Computed values

Crystal & Symmetry & Theory & Remark & Result \\
\hline
ordered Hf₀.₅Zr₀.₅N & R3̄m & r²SCAN & - & mean atomic volume 11.8 A^3/atom \\
CuTiRuO₆(011) surface & Pna2₁ & r²SCAN & may be polar & γ_surf 1.00 J/m² \\